First-principles data

Compound; Symmetry; Functional; Result
Be3(PO4)2 (beryllium phosphate); C2/c; r²SCAN; "P 3p orbital occupancy per atom 1.1; P 3p-band center vs. VBM (occupied states) -5.31 eV; O 2p orbital occupancy per atom 5.0; O 2p-band center vs. VBM (occupied states) -2.96 eV"
Fe5W(PO4)6; P1; r2SCAN+U; "O 2p orbital occupancy per atom 5.1; O 2p-band center vs. VBM (occupied states) -4.28 eV"
AgCrZrS4; P2; r²SCAN; conduction-band effective mass 1.10 m_e
YCuSn; Pnma; r²SCAN; "nearest-neighbour Cu–Sn distance 2.63 Å; nearest-neighbour Y–Cu distance 3.04 Å"
VMoAs4; Cm; r²SCAN; "As 4p orbital occupancy per atom 3.4; centre of gravity of the occupied As 4p states with respect to the Fermi energy -4.05 eV"
Ca2MgBiSb; Cmc21; r2SCAN+rVV10; bulk modulus K 36 GPa
BaSrPd3P3; Immm; r²SCAN; density of states at the Fermi level 0.29 per eV per atom
Li2AgBi; F-43m; r²SCAN; density of states at the Fermi level 0.008 per eV per atom
PbAs2O4 (lead arsenite); P21/c; r2SCAN shifted to the HSE06 gap; "refractive index (589 nm, 42° from c) 2.03; refractive index n at 18° from [100] (λ = 589 nm) 2.08; refractive index nb at 589 nm 2.09"
NiZr6N3; P21/m; r²SCAN; "Vzz(Ni) 5.54 ×10²¹ V/m²; η of the EFG at Ni 0.28; magnitude of e²qQ/h at the Ni site 21.7 MHz; highest zero-field quadrupole resonance frequency of the Ni nuclei 11.0 MHz"
Tl3Co2Cl8; C2/m; r2SCAN+U+rVV10; centre of gravity of the occupied Cl 3p states with respect to the Fermi energy -1.98 eV
Sr2AgBi; P4/mmm; r2SCAN+rVV10; volume 31.7 Å3/atom